Computed values

1. BaSrHfPbO6 (No. 47): MACE-MPA-0 (machine-learned potential) ΔEf -2.66 eV per atom
2. ordered Zr0.5Ti0.5SiO4 (No. 1): r2SCAN (remark: doubtful: it includes the strain energy of another functional's geometry) ΔEf -3.17 eV per atom
3. ordered K0.5Na1.5TeO3 (No. 147): PBEsol ΔEf -1.51 eV per atom
4. PtSeS (No. 14): LDA ΔEf -0.24 eV per atom
5. NaLi2N3C3O3 (No. 8): PBE ΔEf -1.01 eV per atom
6. ordered GeS0.25Se0.75 (No. 6): rev-vdW-DF2 ΔEf -0.34 eV per atom
7. Ru-Rh compound RuRh (No. 166): PW91 (remark: doubtful: it includes the strain energy of another functional's geometry) ΔEf 0.05 eV per atom
8. Be10HfZr (P6/mmm): PET-OMAD-S (machine-learned potential) ΔEf -0.24 eV per atom
9. HfZrC2 (R-3m): PBEsol ΔEf -0.97 eV per atom
10. potassium manganese iron arsenide (KMnFeAs2) (No. 67): SevenNet-0 (machine-learned potential) ΔEf -0.34 eV per atom
11. lanthanum yttrium tantalum oxide (LaY2TaO7) (No. 63): MACE-MPA-0 (machine-learned potential) ΔEf -3.57 eV per atom
12. potassium gold sulfide (KAuS) (No. 63): r2SCAN+D4 ΔEf -0.88 eV per atom